Simulation summary

According to r2SCAN, an O atom (of a hydroxyl; neighbours Zn at 2.15 Å (which has 3 O), In at 2.18 Å (6 O), In at 2.37 Å (5 O); H at 0.977 Å; 0.98 Å from the defect) at interstitial H (charge -1; as a hydroxyl; nearest metals Ga at 2.4 Å, In at 2.5 Å, Zn at 2.5 Å, In at 2.8 Å and In at 2.8 Å) in a-InGaZnO4 (cooling rate 270 K/ps) (remark: not checked against measurements; a learned potential made the glass; metals trap two of the electrons, and in HSE06 such forms are almost never as stable as charge +1; includes a lasting rearrangement of the glass; without the cell's charged background, about 0.2 eV higher per unit of positive charge; with the core hole its sign may differ) has an initial-state O 1s binding-energy shift (relative to its element's mean in the defect-free film) of 0.59 eV and an initial-state O 1s binding-energy shift (relative to the same atom without the defect) of 0.68 eV.